Simulation summary

At the DFT (PBE) level, SiGe (space group Pmma) (+5.4% shear strain between [010] and [100]) shows an energy relative to the unstrained cell of 8.329 meV/atom and a shear stress of 2.248 GPa.
At the DFT-LDA level, Hf3GeO8 (space group Amm2, orthorhombic) (remark: doubtful) shows a hole mass (harmonic mean over directions) of 1.567 m_e.
According to vdW-DF-cx, AuAg9InGe (space group Pm) has an energy of formation of 0.00 eV/atom.
At the DFT (PBE) level, Li2AgTaO4 (space group P-6m2, hexagonal) (remark: doubtful: it includes the strain energy of another functional's geometry) shows an energy of formation of -1.58 eV/atom.
At the DFT (PBEsol) level, tungsten trisulfide (WS3) (space group P4/ncc, tetragonal) shows an energy of formation of -0.35 eV/atom.
According to DFT (PBE), Ge2CO6 (space group C222, orthorhombic) has a longest distance from C to its first shell of neighbours of 1.392 Å.
According to MACE-MPA-0 (machine-learned potential), InGaBP3 (space group Cm, monoclinic) has an energy of formation of -0.06 eV/atom.
At the HSE06@PBE level, Ga2S2Te (space group I41md, tetragonal) shows a theoretical smallest direct gap of 3.065 eV.
At the PBE+D3(BJ) level, MoSeTe (space group P-6m2, hexagonal) (-2.25% biaxial strain in the (0001) plane) shows a lattice constant a of 3.307 Å, a lattice constant c of 13.34 Å, a density of 7.950 g/cm³, a mean distance to the nearest neighbour of 2.612 Å, a shortest distance from Se to its first shell of neighbours of 2.534 Å and a longest distance from Se to its first shell of neighbours of 2.534 Å.
At the vdW-DF-cx level, MnPtTe2 (space group Pmma) shows a net moment of 0.81 μB/atom.
According to DFT (PBEsol), Pb2GeSe3 (space group P-3m1) has a bulk modulus of 57 GPa.
According to rev-vdW-DF2, Pt5S7Se3 (space group P3m1, trigonal) (P3m1 order with 20% unlike pairs) has a lattice constant a of 3.641 Å, a lattice constant c of 24.63 Å, a density of 8.438 g/cm³ and a mean distance to the nearest neighbour of 2.443 Å.
According to DFT (PBEsol), Mg3ZnO4 (space group R-3m, rhombohedral) (-0.5% uniaxial strain along [0001]) has a volume of 9.5 Å³/atom.
At the DFT (PBEsol) level, MoAg (space group Pm-3m, cubic) shows a volume of 16.0 Å³/atom.
At the rVV10 level, WTiS2Te2 (space group P-6m2) shows a volume of 22.5 Å³/atom.
According to DFT (PBE), NdCoAl4 (space group Pmma, orthorhombic) has an energy of formation of -0.51 eV/atom.
At the HSE06 hybrid DFT level, 3R-copper indium oxide (-1% uniaxial strain along [0001]) shows a theoretical band gap of 1.57 eV.
According to DFT-LDA, PbCdS2 (space group P3m1) has an energy of formation of -0.48 eV/atom.
According to DFT (PBE), MgCu3S4 (space group P4mm, tetragonal) (at 4 GPa) has a change in volume of -9.365 %.
According to DFT (PBE), Ni2InBi (space group Pmn21) (+4.5% biaxial strain in the (010) plane) has a lattice constant a of 4.262 Å, a lattice constant b of 6.152 Å, a lattice constant c of 5.597 Å, a density of 9.986 g/cm³, a mean distance to the nearest neighbour of 2.678 Å and a shortest distance from In to its first shell of neighbours of 2.625 Å.
According to SCAN, WNb3 (space group Pmma) has a density of states within about 0.2 eV of the Fermi level of 1.019 states/eV per atom.
According to PET-OMat-S (machine-learned potential), HfTi3O8 (space group Cmmm, orthorhombic) (+1.5% uniaxial strain along [010]) has an energy relative to the unstrained cell of 2.872 meV/atom and a uniaxial stress, positive in tension of 5.405 GPa.
According to PET-OMat-S (machine-learned potential), Li2CuP (space group Cmcm) has a bulk modulus of 43 GPa.
According to HSEsol, a 2D sheet of InGaS2 has a theoretical smallest direct gap of 2.742 eV.